First-principles data

compound & system & functional & remark & ¹⁷O quadrupolar coupling constant C_Q [MHz] \\
\hline
amorphous 3:2:1 indium-gallium-zinc oxide & O atom (bonded to 2 In and 1 Ga at 1.90 to 2.13 Å), melt-quench model no. 1, without defects & LAK on r2SCAN geometries & such values missed their lab check; a learned potential made the glass & 4.34 \\
amorphous InGaZnO4 of low density (5.53 g/cm³) & O atom (bonded to 2 In, 1 Ga and 1 Zn; 3.50 Å from the defect) at an O vacancy (charge 0; the missing O was bonded to 2 In and 1 Ga; nearest metals In at 1.5 Å, In at 2.0 Å, Ga at 2.9 Å, Ga at 3.2 Å and In at 3.2 Å) & LAK on r2SCAN geometries & such values missed their lab check; a learned potential made the glass; the sign means little, as η is near 1 & -2.78 \\
amorphous 1:1:4 indium-gallium-zinc oxide & O atom (bonded to 1 In and 3 Zn; 3.05 Å from the defect) at an O vacancy holding one H (charge -1; as H on metal; the missing O was bonded to 4 Zn; nearest metals Zn at 1.9 Å, Zn at 2.1 Å, Zn at 2.1 Å, Zn at 2.8 Å and Zn at 3.0 Å) & HSE06 on r2SCAN geometries & such values missed their lab check; a learned potential made the glass; it may ionize in a larger cell; metals trap two of the electrons, and in HSE06 such forms are almost never as stable as charge +1; the sign means little, as η is near 1 & -3.79 \\
amorphous In-Ga-Zn oxide (In:Ga:Zn = 1:1:2) & O atom (bonded to 1 Ga and 3 Zn; 2.82 Å from the defect) at an O vacancy holding one H (charge +1; as H on metal; the missing O was bonded to 2 Ga and 1 Zn; nearest metals Ga at 1.7 Å, Ga at 1.9 Å, Zn at 2.0 Å, In at 3.2 Å and Zn at 3.4 Å) & LAK on r2SCAN geometries & such values missed their lab check; a learned potential made the glass & 2.43 \\